## SrZn<sub>2</sub>InGa (I4mm), (100) surface, film thickness 6.6 Å
HSE06 results
remark: doubtful
mean density of states in a window of roughly ±0.2 eV centred on E<sub>F</sub>: 0.364 states/eV per atom

## alpha-Sr<sub>2</sub>VO<sub>4</sub> (I4/mmm), (001) surface, film thickness 18.9 Å
r2SCAN results
mean density of states in a window of roughly ±0.2 eV centred on E<sub>F</sub>: 0.324 states/eV per atom
near-E<sub>F</sub> spin polarization: 98.06 %
largest local magnetic moment (spin contribution): 1.017 Bohr magnetons

## Ta<sub>2</sub>Pd<sub>4</sub>Au<sub>3</sub> (C2/m), (100) surface, film thickness 8.4 Å
r2SCAN+SOC results
mean density of states in a window of roughly ±0.2 eV centred on E<sub>F</sub>: 0.486 states/eV per atom

## Ru<sub>4</sub>RhAl<sub>5</sub>, (110)-oriented slab, roughly 9 Å in thickness, a {310} face of the cubic parent, outermost aluminum substituted with indium
HSE12s+SOC results
mean density of states in a window of roughly ±0.2 eV centred on E<sub>F</sub>: 0.435 states/eV per atom

## β-TcCl<sub>3</sub>, 2D sheet, 2 ML
r2SCAN results
mean density of states in a window of roughly ±0.2 eV centred on E<sub>F</sub>: 0.778 states/eV per atom

## Pd<sub>4</sub>BiAs<sub>3</sub> (Imm2), (010) surface, film thickness 6.0 Å
TM results
mean density of states in a window of roughly ±0.2 eV centred on E<sub>F</sub>: 0.661 states/eV per atom

## Zr<sub>2</sub>MoAu (P4/mmm), (110) surface, film thickness 7.2 Å
r2SCAN+SOC results
mean density of states in a window of roughly ±0.2 eV centred on E<sub>F</sub>: 0.968 states/eV per atom

## LaScAl<sub>2</sub> (P4/mmm), (110) surface, film thickness 10.0 Å
r2SCAN+SOC results
mean density of states in a window of roughly ±0.2 eV centred on E<sub>F</sub>: 0.619 states/eV per atom

## Pd<sub>2</sub>Sn (P-62m), (10-10) surface, film thickness 6.4 Å
BEEF-vdW results
mean density of states in a window of roughly ±0.2 eV centred on E<sub>F</sub>: 0.298 states/eV per atom

## WCo<sub>2</sub>Ni (I-4m2), (100) surface, film thickness 3.5 Å
HSE12s results
mean density of states in a window of roughly ±0.2 eV centred on E<sub>F</sub>: 0.331 states/eV per atom
near-E<sub>F</sub> spin polarization: -2.87 %
largest local magnetic moment (spin contribution): 2.039 Bohr magnetons

## ZrRuSb (F-43m)
PBEsol results
mean density of states in a window of roughly ±0.2 eV centred on E<sub>F</sub>: 1.369 states/eV per atom
mean magnitude of the group velocity on the Fermi surface: 2.773 10⁵ m/s

## LaNi<sub>2</sub>BiAs (P4/nmm), (100) surface, film thickness 8.8 Å
v2-sregTM results
remark: doubtful: the cells may differ in a second way, such as a distortion that only some of them made, so their differences needn't come from the stated change
mean density of states in a window of roughly ±0.2 eV centred on E<sub>F</sub>: 0.688 states/eV per atom

## Mg8Au3Bi2 (Cmmm), (010) surface, 7.3 Å film
PBEsol results
mean density of states in a window of roughly ±0.2 eV centred on E<sub>F</sub>: 0.479 states/eV per atom

## Au5CuSn6 (P-31m), (10-10) surface, 19.3 Å film
r2SCAN+SOC results
remark: doubtful
mean density of states in a window of roughly ±0.2 eV centred on E<sub>F</sub>: 0.399 states/eV per atom

## Ti<sub>2</sub>TaFe (P4/mmm), (110) surface, film thickness 8.4 Å
r2SCAN+rVV10 results
mean density of states in a window of roughly ±0.2 eV centred on E<sub>F</sub>: 0.890 states/eV per atom

## Ti<sub>3</sub>WRu<sub>2</sub> (P4/mmm)
r2SCAN+SOC results
mean density of states in a window of roughly ±0.2 eV centred on E<sub>F</sub>: 0.551 states/eV per atom